Calculated properties

| Crystal | System | Method | Remark | Result |
|---|---|---|---|---|
| Co(CO)3(NO) adsorbed on the Co/Si termination of CoSi(100) | - | rev-vdW-DF2 | this method missed its lab check; a pose with a barely broken bond is lower; some starts fell apart, so it may be short-lived | Ead (negative = bound) -1.92 eV; formation energy relative to Co(s), CH4(g), H2O(g), NH3(g) and H2(g) 6.69 eV |
| SiH3Cl adsorbed on Ni-terminated δ-Ni2Si(100) (axes b < a < c) | - | RPBE//rev-vdW-DF2 | the same calculation in rev-vdW-DF2 missed its lab check | Ead (negative = bound) -1.07 eV; E_f [SiH4(g)/HCl(g)/H2(g) reference] -1.75 eV |
| H2S/wurtzite ZnO(10-10) adsorption system, fluorinated surface with 11.9 fluorine atoms/nm² | molecular adsorption, coverage 0.75 nm⁻² | r²SCAN+rVV10 | not checked against measurements; the surface is metastable, as it has a lower form; a bond of the surface opens | energy of adsorption, negative when adsorption is favorable -0.85 eV |
| CH3 adsorbed on Si-terminated PtSi(011) (axes b < a < c) | - | rev-vdW-DF2 | this method missed its lab check | Ead (negative = bound) -3.03 eV; formation energy with CH4(g) and H2(g) as reference states -0.57 eV |
| HCl adsorbed on hydroxylated monoclinic HfO2(-111), with 2.3 terminal OH, 2.3 bridging OH and 2.3 H2O per nm² | molecular adsorption, coverage 0.76 nm⁻² | RPA@PBEsol//r²SCAN+rVV10 | not checked against measurements; at best metastable, as a reacted form is lower in r2SCAN+rVV10 | energy of adsorption, negative when adsorption is favorable -0.19 eV |
| CF3 on clean Ir(111) | molecular adsorption, coverage 0.98 nm⁻² | rev-vdW-DF2 | the same calculation in r2SCAN+rVV10 missed its lab check | energy of adsorption, negative when adsorption is favorable -2.34 eV |
| adsorbed SiF4 on hydroxylated hexagonal-phase La2O3(0001) with a hydroxyl density of 10.0 OH nm⁻² | molecular adsorption, coverage 0.83 nm⁻² | RPBE-D3//r²SCAN+rVV10 | not checked against measurements; one of several forms of this termination; the surface is metastable, as it has a lower form; a bond of the surface opens | energy of adsorption, negative when adsorption is favorable -1.84 eV |
| Ti(OMe)4 adsorbed on bare Co(0001) | coverage 0.68 per nm², intact | vdW-DF2 | the same calculation in r2SCAN+rVV10 missed its lab check; counts from the monomer, though the vapour can be largely dimers | energy of adsorption, negative when adsorption is favorable -0.75 eV |
| SiH2(NEt2)2 adsorbed on Ru(0001), with a quarter layer of O in hcp hollows (2×2) | coverage 0.57 per nm², intact | vdW-DF2 | not checked against measurements; partly dissociated, with a bond stretched by over 18%; at best metastable, as a reacted form is lower in r2SCAN+rVV10; a bond of the surface opens | energy of adsorption, negative when adsorption is favorable -0.99 eV |
| O/β-Ga2O3(010) (bare surface) | 0.73 adsorbates per nm² | RPBE-D3//r²SCAN+rVV10 | not checked against measurements; its spin isn't that in which it was relaxed; the gap nearly closes, so it's sensitive to the cell and method; the surface is metastable, as it has a lower form | energy of adsorption, negative when adsorption is favorable -2.83 eV; energy of adsorption from half an isolated O2 molecule 0.07 eV |
| AlMe2Cl adsorbed on GaN(0001), with three Cl for every four top Ga atoms | coverage 0.95 per nm², intact | r²SCAN+rVV10 | not checked against measurements; the slab has an unscreened polarization field; counts from the monomer, though the vapour can be largely dimers; at best metastable, as a reacted form is lower in r2SCAN+rVV10; a bond of the surface opens | energy of adsorption, negative when adsorption is favorable -0.72 eV |
| SiH(NMe2)3 adsorbed on a free monolayer of MoS2 | molecular adsorption, coverage 0.72 nm⁻² | HSE06-D3//r²SCAN+rVV10 | not checked against measurements | energy of adsorption, negative when adsorption is favorable -0.89 eV |
| HF adsorbed on Si-terminated C49-TiSi2(021) (axes a < c < b) | - | r²SCAN+rVV10//rev-vdW-DF2 | the same calculation in rev-vdW-DF2 missed its lab check | Ead (negative = bound) -0.26 eV |
| thiophene adsorbed on Si0.5Ge0.5(100)-(2×1), with one H on each dimer atom | molecular adsorption, coverage 0.82 nm⁻² | rev-vdW-DF2//r²SCAN+rVV10 | not checked against measurements; one random arrangement of the alloy | energy of adsorption, negative when adsorption is favorable -0.30 eV |
| MoBr4 adsorbed on B-precovered Mo(110) with 23.2 B atoms per nm² | slab cell with a surface area of 1.12 nm² | rev-vdW-DF2 | this method missed its lab check on clean surfaces | Ead (negative = bound) -0.69 eV |
| CH2F2 adsorbed on bare α-Al2O3(0001) | coverage 0.73 per nm², intact | r²SCAN+rVV10 | not checked against measurements | energy of adsorption, negative when adsorption is favorable -0.95 eV |
| pyridine adsorbed on β-Si3N4(0001) with 6.0 NH2 and 6.0 NH per nm² | molecular adsorption, coverage 0.67 nm⁻² | rev-vdW-DF2//r²SCAN+rVV10 | not checked against measurements | energy of adsorption, negative when adsorption is favorable -0.35 eV |
| CH3NCH2 adsorbed on the Al/Ni termination of NiAl(110) | - | optB88-vdW//rev-vdW-DF2 | the same calculation in rev-vdW-DF2 missed its lab check | Ead (negative = bound) -1.18 eV; E_f [CH4(g)/NH3(g)/H2(g) reference] 1.87 eV |
| TiCl4 adsorbed on bare Ni(111) | coverage 1.20 per nm², intact | vdW-DF2 | the same calculation in r2SCAN+rVV10 missed its lab check; at best metastable, as a reacted form is lower in r2SCAN+rVV10 | energy of adsorption, negative when adsorption is favorable -0.88 eV |
| atomic O adsorbed on fluorinated bixbyite In2O3(111), with 3.4 bridging F per nm² | coverage 0.56 per nm² | ωB97M-V//r²SCAN+rVV10 | not checked against measurements; a bond of the surface opens | energy of adsorption, negative when adsorption is favorable -2.00 eV; energy of adsorption from half an isolated O2 molecule 0.67 eV |
| MoOI adsorbate on the silicon-terminated (112) face of tetragonal-phase MoSi2 | - | rev-vdW-DF2 | this method missed its lab check | Ead (negative = bound) -5.92 eV; formation energy w.r.t. Mo(s) + HI(g) + H2O(g) + H2(g) -2.48 eV |
| SiI4 adsorbate on a hydroxylated TiO2(001) anatase surface with a terminal OH coverage of 4.7 per nm² | molecular adsorption, coverage 0.78 nm⁻² | rev-vdW-DF2//r²SCAN+rVV10 | not checked against measurements; the real surface's reconstruction is left out | energy of adsorption, negative when adsorption is favorable -0.58 eV |
| Al(N(CH3)2)3 adsorbed on Al/Rh-terminated RhAl(110) precovered with 12.4 F per nm² | slab cell with a surface area of 1.77 nm² | r²SCAN+rVV10//rev-vdW-DF2 | the same calculation in rev-vdW-DF2 missed its lab check on clean surfaces; the surface itself rearranges; the layer rearranges into a higher form than its reference, and a lower one may exist; an adsorbed state may be short-lived; the layer has a lower arrangement that the search missed; may include a further rebuilding of the surface | Ead (negative = bound) -2.95 eV |
| CH3N(CH3)CH2CH2NCH2 adsorbed on the Ni/Si termination of NiSi(111) | - | RPBE//rev-vdW-DF2 | the same calculation in rev-vdW-DF2 missed its lab check | Ead (negative = bound) -1.00 eV; E_f [CH4(g)/NH3(g)/H2(g) reference] 6.21 eV |